Simulation summary

bare Si0.5Ge0.5(100), with buckled dimers (p(2×2)), surface Si atom (bonded to 3 Ge, and to C of the adsorbate; 0.4 Å below the adsorbate-free surface's top heavy atom) beside reacted InMe3 (split into CH3In (on Ge and Si), CH3 (on Ge) and CH3 (on Si)), coverage 0.82 per nm² by r2SCAN ΔSCF on r2SCAN+rVV10 geometries (remark: its lab check passed, but had no case like this; one random arrangement of the alloy; other products may be lower) -> Si 2p3/2 BE (vs. E$_{vac}$ of the adsorbate-free surface, one-point calibration to experiment) 104.33 eV, Si 2p3/2 relative binding energy (substrate line set to zero) 0.12 eV, Si 2p3/2 initial-state shift vs. the substrate line -0.04 eV, final-state component of the Si 2p3/2 CLS (referenced to the substrate line) 0.16 eV
bare monoclinic HfO2(001), Si atom (in C3H9Si; bonded to 3 C, and to O of the surface) of reacted SiHMe3 (split into C3H9Si (on Hf and O) and H (on Hf)), coverage 0.95 per nm² by PBEsol ΔSCF on r2SCAN+rVV10 geometries (remark: its lab check passed, but had no case like this; the surface is metastable, as it has a lower form; other products may be lower) -> Si 2p3/2 BE (vs. E$_{vac}$ of the adsorbate-free surface, one-point calibration to experiment) 106.50 eV
bare C54-TiSi2(001), surface Si atom (bonded to Si and 4 Ti, and to W of the adsorbate; 0.1 Å below the adsorbate-free surface's top heavy atom) beside reacted WCl5 (split into Cl4W (on Si and Ti) and Cl (on Ti)), coverage 0.64 per nm² by RPBE ΔSCF on r2SCAN+rVV10 geometries (remark: its lab check passed, but had no case like this; the thin slab distorts; the surface is metastable, as it has a lower form; other products may be lower) -> Si 2p3/2 core-level binding energy relative to E$_{F}$ (calibrated against one experimental peak) 99.35 eV, Si 2p3/2 relative binding energy (substrate line set to zero) 0.28 eV
chlorine-passivated Si(111) surface with one Cl per outermost Si atom, surface Si atom (bonded to Cl and 2 Si, and to O of the adsorbate; 1.8 Å below the adsorbate-free surface's top heavy atom) beside reacted H2O2 (split into H2O (with no bond to the surface) and O (on Si)), coverage 0.87 per nm² by HSE06 ΔSCF on r2SCAN+rVV10 geometries (remark: other products may be lower) -> Si 2p3/2 BE (vs. E$_{vac}$ of the adsorbate-free surface, one-point calibration to experiment) 106.59 eV, Si 2p3/2 relative binding energy (substrate line set to zero) 1.37 eV
clean AlN(10$\bar{1}$0) slab, Si atom (bonded to N and 3 C; one of 2 alike) of intact adsorbed SiMe3(NHSiMe3), coverage 0.59 per nm² by PBEsol ΔSCF on r2SCAN+rVV10 geometries (remark: its lab check passed, but had no case like this; at best metastable, as a reacted form is lower) -> Si 2p3/2 BE (vs. E$_{vac}$ of the adsorbate-free surface, one-point calibration to experiment) 106.55 eV
bare β-Si3N4(0001), surface Si atom (bonded to 3 N, and to N of the adsorbate; 0.3 Å below the adsorbate-free surface's top heavy atom; one of 3 alike) beside intact adsorbed ZrCp(NMe2)3, coverage 0.67 per nm² by PBEsol ΔSCF on r2SCAN+rVV10 geometries (remark: its lab check passed, but had no case like this; the surface is metastable, as it has a lower form; partly dissociated, with a bond stretched by over 18%) -> Si 2p3/2 BE (vs. E$_{vac}$ of the adsorbate-free surface, one-point calibration to experiment) 106.94 eV, Si 2p3/2 relative binding energy (substrate line set to zero) 0.21 eV
(101) face of alpha-cristobalite SiO$_{2}$ carrying 4.9 hydroxyls per square nanometre as single silanols, Si atom (in a molecule with no bond to the surface; bonded to 3 O and C) of intact adsorbed SiMe(OMe)3, coverage 0.61 per nm² by r2SCAN ΔSCF on r2SCAN+rVV10 geometries (remark: its lab check passed, but had no case like this) -> Si 2p3/2 BE (vs. E$_{vac}$ of the adsorbate-free surface, one-point calibration to experiment) 108.25 eV, Si 2p3/2 relative binding energy (substrate line set to zero) -0.39 eV, Si 2p3/2 initial-state shift vs. the substrate line -0.36 eV, final-state component of the Si 2p3/2 CLS (referenced to the substrate line) -0.03 eV
bare CoSi2(111), ending in a Si-Co-Si trilayer, surface Si atom (bonded to 3 Co and 2 Si, and to Br and Ti of the adsorbate; 0.1 Å below the adsorbate-free surface's top heavy atom) beside reacted TiBr4 (split into Br3Ti (on Co and Si) and Br (on Co and Si)), coverage 0.91 per nm² by r2SCAN ΔSCF on r2SCAN+rVV10 geometries (remark: its lab check passed, but had no case like this; other products may be lower) -> Si 2p3/2 core-level binding energy relative to E$_{F}$ (calibrated against one experimental peak) 99.47 eV, Si 2p3/2 relative binding energy (substrate line set to zero) 0.08 eV, Si 2p3/2 initial-state shift vs. the substrate line 0.09 eV, final-state component of the Si 2p3/2 CLS (referenced to the substrate line) -0.01 eV
pristine NiSi(010) in the Pnma setting with b as the smallest lattice parameter, surface Si atom (bonded to 4 Ni and Si, and to O of the adsorbate; level with the adsorbate-free surface's top heavy atom) beside intact adsorbed AlMe2(OiPr), coverage 0.44 per nm² by RPBE ΔSCF on r2SCAN+rVV10 geometries (remark: its lab check passed, but had no case like this; the thin slab distorts; the surface is metastable, as it has a lower form; at best metastable, as a reacted form is lower) -> Si 2p3/2 core-level binding energy relative to E$_{F}$ (calibrated against one experimental peak) 100.16 eV, Si 2p3/2 relative binding energy (substrate line set to zero) 0.49 eV